First-principles data

| Formula | Case | Theory | Remark | Result |
|---|---|---|---|---|
| amorphous SiO2 with a surface OH density of 4.1 nm⁻² | band of the umbrella of CH3 bonded to Si (2 modes per cell) at the reacting site after the step O-H* + SiMe3(NMe2) → O-SiMe2(NMe2)* + CH4, cell area 1.5 nm² | r2SCAN+rVV10 | one small patch, and a learned potential made the glass; noisy force constants; the product may have lower forms | share of the named motion in the band 79 % |
| InGaZnO4 (amorphous) | O atom (bonded to 1 In and 2 Zn; 3.77 Å from the defect) at an O vacancy holding two H (charge +2; as one H on metal and a hydroxyl; the missing O was bonded to 3 In; nearest metals In at 2.0 Å, In at 2.1 Å, In at 2.3 Å, Zn at 3.1 Å and In at 3.2 Å) | LAK on r2SCAN geometries | such values missed their lab check; a learned potential made the glass; the sign means little, as η is near 1 | quadrupole coupling C_Q of ¹⁷O 5.07 MHz |
| Si(111), with one H on each top Si atom | reaction Si-H* + HfCl4 → Si-HfCl3* + HCl (ligand exchange on a hydrogen-ended surface), 1.15 nm² cell | transition-state theory on HSE06-D3(BJ)//r2SCAN+rVV10 | not checked against measurements | log10 of the rate of crossing the barrier in s⁻¹ (from the gas at 1 Torr, per free site, 100 °C) -17.8; log10 of the rate of crossing the barrier in s⁻¹ (from the gas at 1 Torr, per free site, 200 °C) -13.7; log10 of the rate of crossing the barrier in s⁻¹ (from the gas at 1 Torr, per free site, 300 °C) -11.0; log10 of the rate of crossing the barrier in s⁻¹ (from the gas at 1 Torr, per free site, 400 °C) -9.1; log10 of the rate constant of crossing the barrier in s⁻¹ (from the adsorbed state, 100 °C) -13.2; log10 of the rate constant of crossing the barrier in s⁻¹ (from the adsorbed state, 200 °C) -7.8 |
| a-HfO2 (6.7 OH/nm²) | reaction [C4H9S]* + HfCp2Cl2 → Cl* + [C4H9S]Hf(C5H5)2Cl (HfCp2Cl2 = dichlorobis(cyclopentadienyl)hafnium) at a full inhibitor layer of butanethiol (bound by BuSH + OH* → C4H9S* + H2O; 3.3 per nm²), less one molecule per cell,, 1.19 nm² surface unit cell, gas-phase pressure of 10 Pa | transition-state theory on HSE06-D3(BJ)//r2SCAN+rVV10 | not checked against measurements; from a constrained structure, not a true saddle; in the adsorbed product the ligand only bridges to the surface; one patch of a glass that a learned potential made; the constraint may raise the top; the products lie above the transition state; with estimated vibrations | log10 of the net rate per site in s⁻¹, ignoring competing reactions (150 °C) -3.2; log10 of the net rate per site in s⁻¹, ignoring competing reactions (250 °C) -1.7; log10 of the net rate per site in s⁻¹, ignoring competing reactions (350 °C) -0.9 |
| Ru(0001), with a quarter layer of O in hcp hollows (2×2) | C atom (in C2H5; bonded to 2 H and C, and to 2 Ru of the surface) of reacted RuCpEt(CO)2 (split into C7H5O2Ru (on Ru) and C2H5 (on Ru)), coverage 0.99 per nm² | r2SCAN+rVV10 | other products may be lower | bond length C-H 1.11 Å; bond length C-C 1.52 Å; shortest bond length C-Ru (to the surface) 2.16 Å; longest bond length C-Ru (to the surface) 2.50 Å; height above the adsorbate-free surface's top heavy atom 0.8 Å |
| clean Mo(110) | reaction Hf(NMe2)4 → C8H23HfN4* + H* (by C-H scission; Hf(NMe2)4 = tetrakis(dimethylamido)hafnium) at a full inhibitor layer of acetylacetone (enol) (bound by Hacac → C5H7O2* + ½ H2; 3.3 per nm²), 1.54 nm² supercell | r2SCAN+rVV10 | not checked against measurements; a product has no bond to the surface, and might desorb | reaction energy (from the separated reactants to the adsorbed products) 0.35 eV |